DFT results

(110) Cs2RbScF6 surface (Fm-3m), slab thickness = 6.6 Å by HISS+SOC => theoretical band gap E_g 8.0 eV
(110) pyrite-type lead dioxide surface, slab thickness = 5.7 Å by LDA (remark: doubtful: it includes the strain energy of another functional's geometry) => surface energy σ 1.3 J/m^2
CaHfIr (P4/nmm), (100) surface, 6.7 Å film by HSE06 => density of states N(E) averaged over approximately E_F ± 0.2 eV 0.892 states/eV per atom
Mg3Sc3Pd2Au, film with its surfaces parallel to the (10-10) planes, around 12 Å in thickness, indices relative to the ordered structure's axes, outermost Mg exchanged for Cd by PBEsol => avg. NN distance r_NN 2.701 Å, thickness between the outermost atoms 10.78 Å, nearest-neighbor distance between a substituted site and the rest of the film 2.732 Å
Nb3N (Pnma), Ti substituting for Nb (14-fold site), 1 in 24 by PET-OMAD-S (machine-learned potential) => substitutional energy -0.5 eV
Ti2Sn3Se10 (C2/m) by MS1 (remark: doubtful: it includes the strain energy of another functional's geometry) => heat of formation -0.6 eV/atom
Sn2AsSe2 (C2/m) by rev-vdW-DF2 => theoretical band gap E_g 0.0 eV
(11-20) ordered Hf0.5Ti0.5Pd2Al surface (P-6m2), slab thickness = 6.3 Å by r2SCAN+D3(BJ) => density of states N(E) averaged over approximately E_F ± 0.2 eV 0.866 states/eV per atom